Relaxed structures from a DFT study of these cases:
- Mg on Ga's site with added H near the interface of Al2O3 on GaN(0001)
- Mg on Ga's site near the interface of Al2O3 on GaN(0001)

They can include metastable forms and reference structures, such as a clean host or a free molecule. Learned potentials proposed many of the starting structures, and made any amorphous part.

A periodic cell (Al52Ga74H5MgN75O79), relaxed in HSE06:
286
Lattice="11.4785 0 0 -0.4415 11.47 0 -0.3313 -0.3754 23.6772" pbc="T T T"
N 7.851 5.493 0.035
N 0.788 10.083 0.037
N 8.732 2.455 0.114
N 2.52 4.003 0.065
N 10.946 4.781 0.125
N 6.532 0.167 0.229
N 0.328 1.685 0.191
N 4.74 6.26 0.178
N 6.953 8.55 0.151
N 3.897 9.358 0.186
N 1.675 7.058 0.253
N 10.035 7.83 0.294
N 9.149 10.888 0.284
Ga 5.153 1.479 0.671
Ga 2.15 2.194 0.698
Ga 7.344 3.735 0.676
Ga 2.538 10.623 0.746
Ga 10.467 3.005 0.776
Ga 4.303 4.462 0.752
Ga 1.219 5.238 0.8
Ga 9.567 5.999 0.804
Ga 6.549 6.746 0.778
Ga 3.471 7.569 0.825
Ga 0.334 8.353 0.838
Ga 5.66 9.824 0.828
Ga 10.961 11.334 0.803
Ga 8.291 0.728 0.853
Ga 8.675 9.082 0.885
N 5.179 1.44 2.654
N 2.107 2.2 2.662
N 10.493 2.97 2.718
N 7.387 3.725 2.67
N 4.3 4.484 2.709
N 1.222 5.255 2.737
N 9.604 6.009 2.747
N 6.525 6.781 2.73
N 2.534 10.618 2.703
N 10.949 11.37 2.737
N 8.281 0.69 2.773
N 3.432 7.556 2.753
N 0.348 8.326 2.766
N 8.715 9.086 2.799
N 5.643 9.85 2.759
Ga 3.425 0.933 3.337
Ga 5.633 3.21 3.333
Ga 6.501 0.182 3.365
Ga 0.348 1.695 3.354
Ga 8.719 2.482 3.371
Ga 2.542 3.971 3.361
Ga 10.935 4.747 3.387
Ga 7.834 5.493 3.364
Ga 4.757 6.266 3.359
Ga 1.667 7.037 3.391
Ga 10.05 7.798 3.387
Ga 6.952 8.562 3.404
Ga 3.863 9.351 3.37
Ga 0.79 10.107 3.413
Ga 9.172 10.879 3.393
N 6.511 0.177 5.309
N 3.42 0.934 5.287
N 0.343 1.697 5.3
N 8.733 2.467 5.324
N 5.639 3.217 5.29
N 2.538 3.975 5.317
N 10.936 4.746 5.336
N 7.841 5.505 5.312
N 4.758 6.277 5.309
N 1.665 7.027 5.327
N 10.049 7.797 5.326
N 6.965 8.574 5.341
N 3.867 9.342 5.311
N 0.778 10.098 5.348
N 9.171 10.872 5.327
Ga 5.179 1.441 5.942
Ga 4.312 4.489 5.927
Ga 3.427 7.554 5.942
Ga 5.635 9.858 5.943
Ga 11.375 -0.081 5.991
Ga 8.286 0.673 5.955
Ga 2.097 2.19 5.965
Ga 10.504 2.958 5.975
Ga 7.399 3.729 5.956
Ga 1.22 5.253 5.984
Ga 9.603 6.019 5.966
Ga 6.527 6.786 5.951
Ga 0.336 8.3 5.991
Ga 8.746 9.086 5.97
Ga 2.548 10.623 5.979
N 11.334 -0.037 7.901
N 8.278 0.671 7.904
N 5.18 1.456 7.891
N 2.093 2.188 7.929
N 10.504 2.966 7.934
N 7.4 3.731 7.91
N 4.314 4.499 7.877
N 9.581 6.002 7.915
N 6.536 6.802 7.9
N 3.429 7.551 7.893
N 0.321 8.211 7.901
N 8.767 9.085 7.921
N 5.66 9.864 7.884
N 2.61 10.637 7.893
N 1.218 5.23 7.954
Ga 6.512 0.19 8.518
Ga 3.425 0.913 8.541
Ga 8.732 2.446 8.529
Ga 5.629 3.222 8.51
Ga 2.566 3.961 8.527
Ga 4.766 6.288 8.485
Ga 1.661 7.042 8.545
Ga 6.99 8.607 8.505
Ga 3.881 9.356 8.481
Ga 0.326 1.658 8.597
Ga 10.897 4.749 8.563
Ga 7.832 5.515 8.56
Ga 10.072 7.771 8.562
Mg 0.762 10.071 8.564
Ga 9.199 10.888 8.559
N 4.787 6.3 10.426
N 6.996 8.661 10.445
N 3.886 9.354 10.434
N 6.507 0.234 10.463
N 3.395 0.91 10.54
N 8.733 2.454 10.474
N 5.612 3.224 10.46
N 2.595 3.966 10.496
N 10.867 4.74 10.547
N 7.798 5.518 10.535
N 1.701 7.014 10.549
N 10.061 7.738 10.532
N 9.226 10.886 10.527
N 0.333 1.629 10.615
N 0.78 9.992 10.641
Ga 1.215 5.208 10.982
Ga 3.491 7.579 11.033
Ga 5.645 9.927 11.044
Ga 2.524 10.569 11.019
Ga 5.166 1.462 11.125
Ga 10.47 2.925 11.122
Ga 7.381 3.701 11.056
Ga 4.364 4.541 11.067
Ga 6.516 6.877 11.071
Ga 8.787 9.109 11.071
Ga 8.29 0.664 11.159
Ga 2.1 2.206 11.157
Ga 0.335 8.225 11.227
Ga 9.527 6.016 11.258
Ga -0.495 11.259 11.305
H 8.305 0.646 12.703
O 1.073 5.024 12.821
O 6.568 7.435 12.84
O 7.283 3.317 12.882
O 4.735 4.716 12.948
O 3.879 7.601 12.864
O 9.092 8.986 12.917
O 5.35 10.116 12.865
O 4.895 1.649 12.986
O 1.843 2.451 13.01
O 10.392 3.008 13.081
O 9.023 6.16 13.135
O 2.602 10.506 13.051
O 0.236 7.856 13.163
H 2.685 9.554 13.242
O -0.233 10.768 13.169
Al 8.142 7.707 13.652
Al 5.59 3.189 13.757
Al 0.51 3.587 13.764
Al 5.305 8.51 13.793
Al 8.726 2.913 13.882
Al 4.081 6.135 13.851
Al 0.849 6.379 13.918
Al 4.23 11.167 13.923
Al 10.568 9.207 14.07
Al 1.065 11.11 14.435
Al 2.784 2.343 14.516
O 2.472 6.19 14.691
O 8.684 1.358 14.779
O -0.267 5.263 14.848
O 6.967 8.683 14.847
Al 9.349 5.769 14.905
O 4.269 9.563 14.936
O 3.065 0.625 14.96
O 4.128 3.425 14.993
O 5.066 6.939 15.049
O 9.614 7.653 15.103
O 5.597 0.529 15.16
O 8.943 4.068 15.153
O 0.707 9.543 15.246
O 9.455 10.28 15.234
O 6.663 2.984 15.253
O 1.344 3.101 15.326
Al 10.154 0.533 15.441
O 0.442 0.742 15.355
Al 7.102 1.231 15.675
O 7.52 5.991 15.697
Al 7.972 9.68 15.94
Al 6.494 7.378 16.111
Al 7.451 4.265 16.279
Al 2.514 6.526 16.426
Al 4.649 0.868 16.639
Al -0.101 5.198 16.648
Al 4.106 9.223 16.618
O 7.321 11.143 16.607
Al 0.616 2.051 16.7
Al 4.326 3.92 16.704
O 10.302 1.594 16.848
O 0.793 6.709 16.762
O 2.683 8.229 16.796
Al 0.956 8.876 16.874
O 9.765 5.87 16.967
Al 9.567 7.64 17.022
O 7.942 8.324 17.085
O 6.238 1.491 17.318
O 3.811 2.321 17.298
O 3.195 5.189 17.344
O 5.341 8.11 17.341
O 5.892 4.506 17.352
O 10.73 8.897 17.442
O 0.143 3.693 17.51
O 4.018 10.775 17.498
O 8.502 3.872 17.764
Al 7.196 0.351 18.148
Al 9.492 2.492 18.085
O 1.512 1.423 18.16
O 1.531 9.789 18.44
Al 9.049 5.398 18.71
O 8.51 1.206 18.83
Al 3.285 2.312 19.009
O 9.657 7.227 19.021
Al 5.062 7.692 19.046
Al 10.277 9.332 19.114
Al 1.554 -0.057 19.173
Al 5.874 4.639 19.184
O 5.926 10.775 19.283
O -0.621 11.043 19.289
Al 0.325 3.523 19.38
O 2.153 3.696 19.368
O 10.69 4.987 19.448
Al 2.919 5.337 19.372
O 4.627 6.018 19.359
O 1.639 6.644 19.419
O 3.738 8.812 19.444
O 8.689 10.14 19.367
Al 4.109 10.637 19.403
O 10.578 2.247 19.485
O 3.396 0.575 19.592
Al 9.902 0.536 19.714
O 4.805 3.269 19.668
O 7.514 5.206 19.701
Al 1.93 8.445 19.655
Al -0.233 6.685 19.842
O 6.484 8.082 19.939
Al 7.135 9.656 19.876
O 0.095 8.504 20.087
O 1.583 -0.31 21.119
O 6.732 2.098 21.342
O 0.533 3.66 21.299
O 3.042 5.157 21.294
O 3.97 10.614 21.336
O 9.342 0.641 21.43
O 3.385 2.279 21.519
O 5.788 4.779 21.523
O 2.027 8.629 21.471
Al 5.237 2.944 21.559
O 8.955 3.859 21.579
O 10.765 6.323 21.569
O 7.253 9.74 21.638
Al 3.148 0.445 21.684
Al 7.587 5.128 21.656
O 8.01 6.916 21.726
O 4.821 7.633 21.744
O 10.023 9.264 21.747
Al 0.471 9.582 21.777
Al 8.339 2.14 21.914
Al 2.233 3.655 21.854
Al 10.596 4.524 21.928
Al 6.621 8.06 21.901
Al 4.469 5.894 22.006
Al 3.651 8.99 22.013
Al 8.765 10.479 22.148
Al 9.61 7.53 22.153
H 6.237 -0.241 22.888
H -0.032 1.287 22.851
H 1.342 6.713 22.913
N 3.083 0.509 23.645
N 5.249 2.862 23.64
